## TiCu3LiSe4 [No. 215]
r2SCAN meta-GGA results
lowest optical phonon at the zone centre (negative if imaginary): 69.04 cm⁻¹

## InSc7O12 [No. 6]
r2SCAN meta-GGA results
lowest optical phonon at the zone centre (negative if imaginary): -34.92 cm⁻¹
mean electronic relative permittivity: 5.082
long-wavelength refractive index (mean over directions): 2.254

## Pt2BaAs [No. 122]
DFT (PBEsol) results
lowest optical phonon at the zone centre (negative if imaginary): 11.56 cm⁻¹

## Sn2Ge4SiC [Fmm2], +2.4% uniaxial strain along [001], other dimensions held
DFT (PBEsol) results
lowest optical phonon at the zone centre (negative if imaginary): 73.01 cm⁻¹